Computed values

TASK run on a Si dangling bond (backed by three N) with Al in place of the Si near the interface of SiO2 on Si3N4, 2.0 Å into the amorphous Si3N4 from interface 1 (remark: one site in one model; the same calculation in HSE06 missed its lab check) finished: transition level above valence band of amorphous Si3N4 (0/-1) = 2.82 eV